r2SCAN meta-GGA predicts that V3MnRu2 (P4/mmm) has a reflectance (450 nm) of 56 %, a reflectance (550 nm) of 58 %, a reflectance (633 nm) of 57 % and a reflectance (650 nm) of 57 %.